Calculated properties

1. Ag in the symmetric tilt Σ3(111)/[1-10] GB of fcc Cu, A = 0.66 nm² per solute: RPBE (remark: the same calculation in r2SCAN missed its lab check) impurity segregation energy from substitutional solution in bulk copper, energetically most favourable site (negative if bound) 0.00 eV